Simulation summary

At the HSE06 on r2SCAN geometries level, a Ga atom (bonded to 4 O at 1.81 to 1.88 Å) in amorphous InGaZnO4 (a-InGaZnO4) (melt-quench model no. 7, without defects) (remark: such values missed their lab check; a learned potential made the glass) shows a ⁷¹Ga C_Q of 9.2 MHz.